DFT results

- wolframite-type gallium tantalate, Ag_Ga center, substituted fraction x = 1/4: DFT (r2SCAN) substitutional energy 6.2 eV
- Ag2CdSnSe4 [I-42m], P substituting for Se, 1 in 20: r2SCAN+D3(BJ)-ATM (remark: doubtful: it includes the strain energy of another functional's geometry) substitutional energy 1.4 eV
- ZrSn2S3Se3 [P3m1], Cl_S center (site 3 of 3), substituted fraction x = 1/12: r2SCAN+D3(BJ) substitutional energy -0.2 eV
- Ba2MgGa4Al3 [C222], Pb_Ga center (site 3 of 3), substituted fraction x = 1/12: DFT (r2SCAN) substitutional energy 0.1 eV